Calculated properties

Crystal	Space group	Case	Functional	Remark	Calculated band gap Eg [eV]	experiment
O5 Ta2	#12	started as C2	PBE	-	1.92	O5 Ta2 (phase not stated): band gap = 3.9 eV
Al1 N7 Sc3 Y3	#8	-	HSE06	-	1.26	-
ordered Sn0.125Si0.875C	#156	+1.6% biaxial strain in the (0001) plane	HSE06@PBE	-	1.99	-
kotoite (Mg3B2O6)	-	-4.5% biaxial strain in the (010) plane	PBEsol	-	5.45	-
In2AlAs3	P3m1	-3% uniaxial strain along [1-100], other dimensions held	GW (G0W0@PBE)	-	0.83	-
Ge4 S2 Se1 Te1	#6	-	optB88-vdW	-	0.82	-
BiBr3	P63/m	-	PBE+D3(BJ)	doubtful: it relaxed to a cell whose proportions differ from the given one's by over 8%	2.47	-
Mo4SSeTe6	Pm	-1% uniaxial strain along [010]	HSE06@PBE	-	0.97	-